Calculated properties

Within optB86b-vdW on r2SCAN geometries, Al vacancy hopping in RhAl (space group No. 221) (self-diffusion, rich conditions limited only by precipitation of the pure elements or spontaneous vacancies, not by secondary compounds) (remark: the same calculation in r2SCAN missed its lab check; diffusion in real samples may be far faster) is found to have an activation energy of diffusion with equilibrium vacancies (Rh-rich) of 1.96 eV and an activation energy of diffusion with equilibrium vacancies (Al-rich) of 3.69 eV. Within optB86b-vdW on r2SCAN geometries, Ru migration by the vacancy mechanism in ScAl (space group Pm-3m) (on Al's site, paired with a vacancy of Al, rich limits set by the pure elements or spontaneous vacancies, ignoring other compounds) (remark: the same calculation in r2SCAN missed its lab check; the whole cell distorts, so it may depend on the cell's size; an upper bound; diffusion in real samples may be far faster) is found to have an activation energy of diffusion with equilibrium vacancies (Sc-rich) of 2.99 eV and an activation energy of diffusion with equilibrium vacancies (Al-rich) of 3.94 eV. Within DFT (r2SCAN), vacancy-assisted Sb migration in Ni2Al3 (space group No. 164) (Al sublattice, paired with V_Al, rich limits at the elemental references or the onset of spontaneous vacancy formation, other compounds not considered) (remark: this method missed its lab check; an upper bound; diffusion in real samples may be far faster) is found to have an activation energy of diffusion with equilibrium vacancies (Ni-rich) of 2.81 eV and an activation energy of diffusion with equilibrium vacancies (Al-rich) of 3.87 eV. Vacancy-assisted vanadium migration in NbAl3 (space group No. 139) (Al sublattice, paired with V_Al, rich limits at the elemental references or the onset of spontaneous vacancy formation, other compounds not considered) was studied in RPBE on r2SCAN geometries (remark: the same calculation in r2SCAN missed its lab check; an upper bound; diffusion in real samples may be far faster), where its activation energy of diffusion with equilibrium vacancies (Nb-rich) equals 2.39 eV and its activation energy of diffusion with equilibrium vacancies (Al-rich) equals 2.95 eV. Vacancy-assisted Os migration in PtAl2 (space group No. 225) (Al sublattice, paired with V_Al, rich limits at the elemental references or the onset of spontaneous vacancy formation, other compounds not considered) was studied in RPBE on r2SCAN geometries (remark: the same calculation in r2SCAN missed its lab check; diffusion in real samples may be far faster), where its activation energy of diffusion with equilibrium vacancies (Pt-rich) equals 2.27 eV and its activation energy of diffusion with equilibrium vacancies (Al-rich) equals 3.59 eV. Vacancy-assisted Ni migration in RuTi (space group No. 221) (Ti sublattice, paired with V_Ti, rich limits at the elemental references or the onset of spontaneous vacancy formation, other compounds not considered) was studied in PBEsol on r2SCAN geometries (remark: the same calculation in r2SCAN missed its lab check; an upper bound; diffusion in real samples may be far faster), where its activation energy of diffusion with equilibrium vacancies (Ru-rich) equals 5.06 eV and its activation energy of diffusion with equilibrium vacancies (Ti-rich) equals 6.57 eV. Within RPBE on r2SCAN geometries, Zr vacancy hopping in ZrC (space group No. 225) (self-diffusion, rich conditions limited only by precipitation of the pure elements or spontaneous vacancies, not by secondary compounds) (remark: the same calculation in r2SCAN missed its lab check; a lower resting form isn't counted; diffusion in real samples may be far faster) is found to have an activation energy of diffusion with equilibrium vacancies (Zr-rich) of 10.96 eV and an activation energy of diffusion with equilibrium vacancies (C-rich) of 10.09 eV. Au migration by the vacancy mechanism in Ru2Al3 (space group I4/mmm) (starting from Au on Al's site and a vacancy of Al, whose lowest pair has Au moved to Ru's site, rich limits set by the pure elements or spontaneous vacancies, ignoring other compounds) was studied in optB86b-vdW on r2SCAN geometries (remark: the same calculation in r2SCAN missed its lab check; an upper bound; diffusion in real samples may be far faster), where its activation energy of diffusion with equilibrium vacancies (Ru-rich) equals 2.60 eV and its activation energy of diffusion with equilibrium vacancies (Al-rich) equals 3.72 eV. Within RPBE on r2SCAN geometries, Nb migration by the vacancy mechanism in Ti2CN (space group I41/amd) (an ordered alloy, on Ti's site, paired with a vacancy of Ti) (remark: the same calculation in r2SCAN missed its lab check; diffusion in real samples may be far faster) is found to have an activation energy of diffusion with equilibrium vacancies (against bulk Ti) of 9.50 eV. Os migration by the vacancy mechanism in WC (space group P-6m2) (on C's site, paired with a vacancy of C, rich limits set by the pure elements or spontaneous vacancies, ignoring other compounds) was studied in PBEsol on r2SCAN geometries (remark: the same calculation in r2SCAN missed its lab check; an upper bound; diffusion in real samples may be far faster), where its activation energy of diffusion with equilibrium vacancies (W-rich) equals 4.43 eV and its activation energy of diffusion with equilibrium vacancies (C-rich) equals 4.92 eV. Vacancy-assisted Rh migration in NiSi (space group No. 62) (Rh on an Si site next to an Si vacancy, the lowest-energy complex having Rh shifted to Ni's site, axis order b < a < c, μ limits set by elemental references or spontaneous vacancies, other phases excluded) was studied in optB86b-vdW on r2SCAN geometries (remark: the same calculation in r2SCAN missed its lab check; may not be converged with the cell's size; an upper bound; diffusion in real samples may be far faster), where its activation energy of diffusion with equilibrium vacancies (Ni-rich) equals 1.39 eV and its activation energy of diffusion with equilibrium vacancies (Si-rich) equals 2.37 eV. Within RPBE on r2SCAN geometries, vacancy-assisted Re migration in IrO2 (space group No. 136) (Ir sublattice, paired with V_Ir, rich limits at the elemental references or the onset of spontaneous vacancy formation, other compounds not considered) (remark: the same calculation in r2SCAN missed its lab check; a lower path may be missing; diffusion in real samples may be far faster) is found to have an activation energy of diffusion with equilibrium vacancies (Ir-rich) of 5.57 eV and an activation energy of diffusion with equilibrium vacancies (O-rich) of 3.74 eV. Vacancy-assisted Be migration in WSi2 (space group No. 139) (Si sublattice, paired with V_Si, rich limits at the elemental references or the onset of spontaneous vacancy formation, other compounds not considered) was studied in RPBE on r2SCAN geometries (remark: the same calculation in r2SCAN missed its lab check; may not be converged with the cell's size; diffusion in real samples may be far faster), where its activation energy of diffusion with equilibrium vacancies (W-rich) equals 2.34 eV and its activation energy of diffusion with equilibrium vacancies (Si-rich) equals 2.79 eV. Vacancy-assisted Ir migration in Ru (space group No. 194) (Ru-site substitutional–vacancy pair, vacancy also on the Ru site) was studied in PBEsol on r2SCAN geometries (remark: the same calculation in r2SCAN missed its lab check on differences between solutes), where its activation energy of diffusion with equilibrium vacancies equals 5.57 eV and its activation energy of diffusion at a fixed vacancy concentration equals 2.53 eV. Within PBEsol on r2SCAN geometries, vacancy-assisted Nb migration in NiAl (space group No. 221) (Al sublattice, paired with V_Al, rich limits at the elemental references or the onset of spontaneous vacancy formation, other compounds not considered) (remark: the same calculation in r2SCAN missed its lab check; an upper bound; diffusion in real samples may be far faster) is found to have an activation energy of diffusion with equilibrium vacancies (Ni-rich) of 2.60 eV and an activation energy of diffusion with equilibrium vacancies (Al-rich) of 3.72 eV. Within DFT (r2SCAN), vacancy-assisted Si migration in HfC (space group No. 225) (C sublattice, paired with V_C, rich limits at the elemental references or the onset of spontaneous vacancy formation, other compounds not considered) (remark: this method missed its lab check; diffusion in real samples may be far faster) is found to have an activation energy of diffusion with equilibrium vacancies (Hf-rich) of 3.01 eV and an activation energy of diffusion with equilibrium vacancies (C-rich) of 4.46 eV. Within optB86b-vdW on r2SCAN geometries, Bi migration by the vacancy mechanism in VN (space group P-6m2) (on N's site, paired with a vacancy of N, rich limits set by the pure elements or spontaneous vacancies, ignoring other compounds) (remark: the same calculation in r2SCAN missed its lab check; a structure wasn't relaxed in its final electronic state; an upper bound; diffusion in real samples may be far faster) is found to have an activation energy of diffusion with equilibrium vacancies (V-rich) of 4.42 eV and an activation energy of diffusion with equilibrium vacancies (N-rich) of 7.16 eV. Within optB86b-vdW on r2SCAN geometries, vacancy-assisted Ta migration in Ti3SiC2 (space group No. 194) (Ta substituting for Si together with an Si vacancy as the initial state, whose lowest-energy solute-vacancy complex places Ta on an Ti site) (remark: the same calculation in r2SCAN missed its lab check; diffusion in real samples may be far faster) is found to have an activation energy of diffusion with equilibrium vacancies (against bulk Si) of 3.33 eV. Within optB86b-vdW on r2SCAN geometries, vacancy-assisted La migration in TiB2 (space group No. 191) (Ti sublattice, paired with V_Ti, rich limits at the elemental references or the onset of spontaneous vacancy formation, other compounds not considered) (remark: the same calculation in r2SCAN missed its lab check; may not be converged with the cell's size; diffusion in real samples may be far faster) is found to have an activation energy of diffusion with equilibrium vacancies (Ti-rich) of 10.65 eV and an activation energy of diffusion with equilibrium vacancies (B-rich) of 7.36 eV. Cd migration by the vacancy mechanism in MoC (space group P-6m2) (on Mo's site, paired with a vacancy of Mo, rich limits set by the pure elements or spontaneous vacancies, ignoring other compounds) was studied in PBEsol on r2SCAN geometries (remark: the same calculation in r2SCAN missed its lab check; diffusion in real samples may be far faster), where its activation energy of diffusion with equilibrium vacancies (Mo-rich) equals 9.13 eV and its activation energy of diffusion with equilibrium vacancies (C-rich) equals 8.67 eV. Vacancy-assisted Ir migration in NbC (space group No. 225) (Nb sublattice, paired with V_Nb, rich limits at the elemental references or the onset of spontaneous vacancy formation, other compounds not considered) was studied in optB86b-vdW on r2SCAN geometries (remark: the same calculation in r2SCAN missed its lab check; diffusion in real samples may be far faster), where its activation energy of diffusion with equilibrium vacancies (Nb-rich) equals 7.44 eV and its activation energy of diffusion with equilibrium vacancies (C-rich) equals 7.32 eV. Vacancy-assisted Cd migration in V2N (space group No. 162) (substitutional on the V site, paired with a V vacancy, chemical potentials limited by the elemental phases or spontaneous vacancy formation, competing compounds neglected) was studied in DFT (r2SCAN) (remark: this method missed its lab check; diffusion in real samples may be far faster), where its activation energy of diffusion with equilibrium vacancies (V-rich) equals 5.02 eV and its activation energy of diffusion with equilibrium vacancies (N-rich) equals 3.38 eV. Si vacancy hopping in RhSi (space group No. 62) (self-diffusion, cell setting with b < a < c, chemical potentials bounded by the elemental phases or spontaneous vacancy formation, competing compounds not considered) was studied in RPBE on r2SCAN geometries (remark: the same calculation in r2SCAN missed its lab check; a lower path may be missing; diffusion in real samples may be far faster), where its activation energy of diffusion with equilibrium vacancies (Rh-rich) equals 2.32 eV and its activation energy of diffusion with equilibrium vacancies (Si-rich) equals 3.90 eV. Within DFT (r2SCAN), vacancy-assisted Hf migration in TaN (space group No. 189) (Ta sublattice, paired with V_Ta, rich limits at the elemental references or the onset of spontaneous vacancy formation, other compounds not considered) (remark: this method missed its lab check; may not be converged with the cell's size; diffusion in real samples may be far faster) is found to have an activation energy of diffusion with equilibrium vacancies (Ta-rich) of 6.58 eV and an activation energy of diffusion with equilibrium vacancies (N-rich) of 3.88 eV.